DFT results

r²SCAN run on a-In-Al-Zn-O (In:Al:Zn = 3:1:2) containing an H_i defect, hydroxyl form, q = +1, O bound to Al/Zn at 1.72/1.89 Å, next-closest O to H 1.42 Å away (remark: a learned potential made the glass; this method's wavenumbers just missed their lab check) finished: harmonic O-H stretch wavenumber = 2175 cm-1, O-H bond length = 1.048 Å, Bader charge of H = 0.65 e
r²SCAN run on H interstitial in amorphous In-Sb-O (In:Sb = 5:1), hydroxyl form, q = -1, O bound to Sb/In at 2.07/2.31 Å, next-closest O to H 1.85 Å away (remark: a learned potential made the glass; this method's wavenumbers just missed their lab check) finished: harmonic O-H stretch wavenumber = 3334 cm-1, O-H bond length = 0.986 Å, Bader charge of H = 0.60 e
r²SCAN run on a-In-Sn-Zn-O (In:Sn:Zn = 4:1:1) containing an H_i defect, charge state +1, H forms a hydroxyl on an O with two Zn neighbours (2.00, 2.23 Å) and one Sn (2.24 Å), nearest other O 1.7 Å from H (remark: a learned potential made the glass; this method's wavenumbers just missed their lab check) finished: harmonic O-H stretch wavenumber = 3150 cm-1, O-H bond length = 0.992 Å, Bader charge of H = 0.61 e
r²SCAN run on H interstitial in amorphous In-W-O (In:W = 5:1), +1 charge, hydroxyl H on an O linked to In at 2.16, 2.20, 2.25 Å, next O at 1.56 Å from H (remark: a learned potential made the glass; this method's wavenumbers just missed their lab check) finished: harmonic O-H stretch wavenumber = 2916 cm-1, O-H bond length = 1.005 Å, Bader charge of H = 0.65 e
r²SCAN run on a-In-Sn-Zn-O (In:Sn:Zn = 1:1:1) containing an H_i defect, hydroxyl form, q = -1, O bound to Zn/In at 1.91/2.25 Å, next-closest O to H 1.62 Å away (remark: a learned potential made the glass; this method's wavenumbers just missed their lab check) finished: harmonic O-H stretch wavenumber = 3052 cm-1, O-H bond length = 0.995 Å, Bader charge of H = 0.61 e
r²SCAN run on H interstitial defect in a-In-Ga-Sn-Zn-O (In:Ga:Sn:Zn = 2:1:1:2 at.), hydroxyl form, q = -1, O bound to Sn/In at 2.06/2.40 Å, next-closest O to H 1.85 Å away (remark: a learned potential made the glass; this method's wavenumbers just missed their lab check) finished: harmonic O-H stretch wavenumber = 3449 cm-1, O-H bond length = 0.978 Å, Bader charge of H = 0.60 e
r²SCAN run on interstitial H in amorphous In-Sn oxide (In:Sn = 1:1), charge -1, as a hydroxyl whose O is bonded to Sn at 2.17 Å, In at 2.26 Å, with the next O 1.71 Å from H (remark: a learned potential made the glass; this method's wavenumbers just missed their lab check) finished: harmonic O-H stretch wavenumber = 3318 cm-1, O-H bond length = 0.983 Å, Bader charge of H = 0.60 e
r²SCAN run on a-In-Ga-Sn-O (In:Ga:Sn = 1:1:1) containing an H_i defect, hydroxyl form, q = +1, O bound to Ga/Sn at 1.86/2.06 Å, next-closest O to H 1.45 Å away (remark: a learned potential made the glass; this method's wavenumbers just missed their lab check) finished: harmonic O-H stretch wavenumber = 2207 cm-1, O-H bond length = 1.046 Å, Bader charge of H = 0.64 e
r²SCAN run on H interstitial in amorphous In-Ti-O (In:Ti = 5:1), -1 charge, hydroxyl H on an O linked to In at 2.22, 2.27, 2.31 Å, next O at 1.97 Å from H (remark: a learned potential made the glass; this method's wavenumbers just missed their lab check) finished: harmonic O-H stretch wavenumber = 3417 cm-1, O-H bond length = 0.981 Å, Bader charge of H = 0.60 e
r²SCAN run on H interstitial in amorphous In-Sn-O (In:Sn = 5:1), -1 charge, hydroxyl H on an O linked to In at 2.29, 2.31, 2.40 Å, next O at 1.52 Å from H (remark: a learned potential made the glass; this method's wavenumbers just missed their lab check) finished: harmonic O-H stretch wavenumber = 2715 cm-1, O-H bond length = 1.012 Å, Bader charge of H = 0.61 e
r²SCAN run on interstitial H in amorphous In2O3 (in cells of 150 atoms), charge -1, as a hydroxyl whose O is bonded to In at 2.10 Å, In at 2.33 Å, with the next O 1.84 Å from H (remark: a learned potential made the glass; this method's wavenumbers just missed their lab check) finished: harmonic O-H stretch wavenumber = 3467 cm-1, O-H bond length = 0.979 Å, Bader charge of H = 0.58 e